r²SCAN+rVV10 predicts that a surface Si atom (bonded to 3 Si, and to O of the adsorbate; 0.3 Å below the adsorbate-free surface's top heavy atom) beside reacted CF3COOH (split into C2F3O2 (on Si) and H (on Si)) on p(2×2) asymmetric-dimer reconstruction of clean Si(100) (areal coverage of 0.85 per square nanometer) (remark: other products may be lower) has a length of the shortest silicon–silicon bond of 2.33 Å, a maximum bond distance r_max(Si–Si) of 2.50 Å and a Si–O(ads) bond length of 1.72 Å.